Calculated properties

vdW-DF2 run on Mo₃W₂Nb [Cmmm, no. 65] finished: calculated band gap = 0.00 eV
AM05 run on Rh₂Pt₂Ca₃Ge₄ [C2/m, no. 12] finished: density of states within about 0.4 eV of the Fermi level = 0.401 states/eV per atom
HSE06 run on InAl3N4 [P21], P substituting for N (site 1 of 4), 1 in 16 finished: calculated widest gap near the Fermi level = 3.274 eV, calculated gap between filled and empty levels = 3.274 eV
LDA run on ordered MoS₀.₅Se₁.₅ [Pmm2, no. 25], neutral vacancy on the Mo sublattice (site 4 of 4), pure-element reservoirs, 48-atom supercell (remark: doubtful: it includes the strain energy of another functional's geometry) finished: formation energy = 6.25 eV
PBEsol run on TiK₂F₅ [Immm, no. 71] (remark: without LO-TO splitting) finished: highest zone-center phonon frequency = 507 cm-1
LDA run on (010)-oriented ordered Cd₀.₇₅Hg₀.₂₅O surface [Pmn2₁, no. 31], 12.7 Å thin film finished: ionization energy = 6.15 eV
HSE06 run on (112̄0)-oriented ordered Ga₀.₂₅Al₀.₇₅As₀.₂₅Sb₀.₇₅ surface [P3m1, no. 156], 10.7 Å thin film finished: electron affinity = 3.74 eV
HSE06 run on (110)-oriented MgHN surface [Ama2, no. 40], 3.5 Å thin film finished: calculated smallest direct gap = 3.107 eV
PBEsol run on Sn₂Mo [I4/mcm, no. 140], neutral antisite Mo on the Sn sublattice, 24-atom supercell, Mo-rich conditions finished: formation energy = 2.16 eV
LDA run on Al₂Ga₄AsSb₅ [P1, no. 1], Sn substituting for Ga (next to 4 Sb), on 1 of 12 sublattice sites (remark: doubtful) finished: substitution energy = 0.96 eV
r²SCAN run on (112̄0)-oriented ZnPd₄Sc₂Y surface [R3̄m, no. 166], 6.8 Å thin film finished: surface energy = 1.24 J/m2
LDA run on Heusler AlCo₂Ti [Fm3̄m, no. 225], Pt substituting for Co, on 1 of 16 sublattice sites (remark: doubtful: it includes the strain energy of another functional's geometry) finished: substitution energy = -0.28 eV
BEEF-vdW run on Pd₄Mo [I4/m, no. 87], neutral H in an interstitial position, 30-atom supercell, Pd-rich conditions (remark: doubtful: it includes the strain energy of another functional's geometry) finished: formation energy = 0.46 eV
PET-OMat-S (machine-learned potential) run on Pt3Cu2 [P-3m1], Li substituting for Cu, 1 in 14 finished: substitution energy = -0.98 eV
r²SCAN+SOC run on InGa4AlSb6 [Pm], Ge substituting for Al, 1 in 4 (remark: doubtful: it includes the strain energy of another functional's geometry) finished: substitution energy = 1.19 eV
SevenNet-0 (machine-learned potential) run on In₃Ag₂RhLa₃ [P31m, no. 157], neutral antisite In on the Ag sublattice, pure-element reservoirs, 27-atom supercell finished: formation energy = -0.28 eV